Simulation summary

RPA@r2SCAN gives SrTaB4 (space group P6/mmm) a formation energy per atom of -0.42 eV per atom. HSE06 hybrid DFT gives intermetallic NiAl4 (space group I4/m) a formation energy per atom of -0.17 eV per atom. vdW-DF2 gives ZrV2N (space group P4/nmm) a formation energy per atom of -0.85 eV per atom. r2SCAN meta-GGA predicts that the barium silver indium silicide Ba2Ag4InSi3 (space group P-4m2) has a formation energy per atom of -0.21 eV per atom. HSE06 hybrid DFT gives strontium hexafluorotitanate (SrTiF6) (space group Fm-3m) (remark: doubtful: it includes the strain energy of another functional's geometry) a formation energy per atom of -3.84 eV per atom. GAM predicts that CdZn7 (space group Fm-3m) has a formation energy per atom of 0.05 eV per atom. DFT-LDA gives intermetallic Ta2Cu3 (space group I4/mmm) (remark: doubtful: it includes the strain energy of another functional's geometry) a formation energy per atom of 0.14 eV per atom. MACE-MPA-0 (machine-learned potential) gives Mo4RuPt2Ni (space group Amm2) a formation energy per atom of -0.08 eV per atom.